Formula; Space group; Case; Functional; Remark; Surface energy [J m-2]
Ca5Ga2As6; Pbam; (110) surface; r2SCAN; -; 0.72
GaNbP₂O₁₂S; Cc; (111̄) surface plane; r2SCAN; may be polar; 0.91
Pb₂₄O₂₃Te; Amm2; (001) surface plane; r2SCAN+rVV10; may be polar; 0.28
RhLaS₃; Pnma; (104) surface plane; r2SCAN; perhaps lowered by a distortion; 0.98